Simulation summary

We ran r2SCAN on Hf₂ZrCo₂ (P4/mbm, tetragonal) and found that its theoretical bandgap energy is 0.00 eV.